DFT results

We ran LDA on Au4C3 (space group R-3m, rhombohedral) and found that its calculated energy band gap is 0.00 eV.

We ran WC on Y2CH2 (space group I-4m2, tetragonal) and found that its calculated energy band gap is 0.46 eV.